Calculated properties

| Compound | Space group | Case | Theory | Result |
|---|---|---|---|---|
| RhAg2O2F | P-3m1, no. 164 | - | r²SCAN+D3(BJ) | cell volume per atom 12.4 Å³/atom |
| GaBP2 | P3m1, no. 156 | -1% uniaxial deformation along [1-100] | DFT (r2SCAN) | strain energy 1.066 meV per atom; tension-positive uniaxial stress -2.137 GPa |
| BiSbSe3 | Pmn2_1, no. 31 | - | r²SCAN+D3(BJ) | mh* (harmonic average over directions) 0.809 m_e; highest Gamma-point phonon wavenumber of the calculated cell 215.1 cm^-1; energy of mixing ΔE_mix (reference states: Sb2Se3 and Bi2Se3, both in space group Pnma) 6.118 meV per atom |
| ordered BeS0.5Se0.5 | P-4m2, no. 115 | +1.6% uniaxial deformation along [110] | PBEsol+D3(BJ) | strain energy 1.291 meV per atom; tension-positive uniaxial stress 1.821 GPa |